Calculated properties

Pd5Ag2Bi (I4/mmm), (114) surface by r²SCAN → work function 4.70 eV
RhV2S4 (C2/m) by r²SCAN+rVV10 → volume 15.8 Å³ per atom
PtSe (P4_2/mmc) by r²SCAN → shear modulus 25 GPa, Young's modulus 71 GPa
Mn17Fe12 (I-43m), (110) surface by r²SCAN → adsorption energy of O by r2SCAN -1.40 eV, adsorption energy of N by r2SCAN -1.24 eV, adsorption energy of N less that of O by r2SCAN 0.157 eV
nickel nitride (Ni3N) (P6_322), (0001) surface, no spin by r²SCAN → work function 5.40 eV
Ga2AlAsSe3 (P1), (010) surface by r²SCAN → surface energy 0.45 J/m²
Sc15Mo8ReO48 (Fmm2) by HSE06 → calculated band gap 1.10 eV
L12 TaRh3 (Pm-3m), (111) surface by r²SCAN → work function 4.94 eV
Ba3GeO4 (Pmn2_1) by HSE06 → calculated least direct gap 3.59 eV
Bi4TeS5 (P2_1/m) by HSE06 → calculated least direct gap 1.37 eV
La2CoIrO6 (P2_1/c) by r²SCAN → volume 12.4 Å³ per atom
Mg7NiO8 (Fm-3m) by r²SCAN → shear modulus 132 GPa, Young's modulus 315 GPa